Calculated properties

According to SevenNet-0 (machine-learned potential), trigonal NaHf2Cl6 [P-31m, No. 162] has a lowest Γ-point phonon frequency excluding acoustic modes (imaginary reported as negative) of -45.33 cm^-1.
According to MACE-MPA-0 (machine-learned potential), La3Ag2NiSn3 [P-62m] has a lowest Γ-point phonon frequency excluding acoustic modes (imaginary reported as negative) of 62.45 cm^-1.
According to PET-OMAD-S (machine-learned potential), Pb5CdSeTe5 [P3m1] has a lowest Γ-point phonon frequency excluding acoustic modes (imaginary reported as negative) of 26.43 cm^-1.
According to DFT-PBEsol, trigonal RuRh2Al3 [P-3m1, No. 164] has a lowest Γ-point phonon frequency excluding acoustic modes (imaginary reported as negative) of 186.8 cm^-1.
At the PET-OMat-S (machine-learned potential) level, tetragonal TaNb5W4Al2 [I4mm, No. 107] shows a lowest Γ-point phonon frequency excluding acoustic modes (imaginary reported as negative) of 83.79 cm^-1.
According to SevenNet-0 (machine-learned potential), orthorhombic AgCuS [Cmcm, No. 63] (-2% biaxial strain in the (001) plane) has a lowest Γ-point phonon frequency excluding acoustic modes (imaginary reported as negative) of 33.83 cm^-1.
According to DFT-PBEsol, orthorhombic RuPd4PtSi3 [Amm2, No. 38] has a lowest Γ-point phonon frequency excluding acoustic modes (imaginary reported as negative) of 64.62 cm^-1.
At the DFT-PBEsol level, HfRhIn5 [P4/mmm] shows a lowest Γ-point phonon frequency excluding acoustic modes (imaginary reported as negative) of 71.60 cm^-1.